a-TiSi2O6, one CO molecule, at one cell's bottleneck, in a ring of 2 Ti, 4 Si and 6 O atoms, centred 1.91 Å from the nearest atom of the undisturbed glass, closest contact O to O 2.55 Å
functional: r2SCAN on r2SCAN+rVV10 geometries
remark: not checked against measurements; a learned potential made the glass; counted from a lower form of the glass
barrier to diffusion (highest point of the easiest path through the glass, relative to the lowest site): 1.27 eV

a-ZnSnO3, one H2 molecule, bottleneck of one cell, d(center–nearest atom) = 1.66 Å in the unperturbed host, guest–host d_min = 1.68 Å for H···O
functional: PBE0-D3(BJ) on r2SCAN+rVV10 geometries
remark: not checked against measurements; a learned potential made the glass; for the intact gas, which may also react with the glass; the gas reacts beyond the saddle; the energy may include a settling of the glass; a lower path may be missing; a lower site may be missing
barrier to diffusion (highest point of the easiest path through the glass, relative to the lowest site): 1.45 eV